First-principles data

Within r²SCAN, Ti2CN (P4/mmm) (+2% uniaxial strain along [100], other dimensions held) is found to have a density of states at the Fermi energy of 0.312 states/eV per atom, a Fermi-surface average of v_F of 6.147 10⁵ m/s, an energy difference ΔE with respect to the unstrained lattice of 6.619 meV per atom and a uniaxial stress σ (positive in tension) of 10.57 GPa.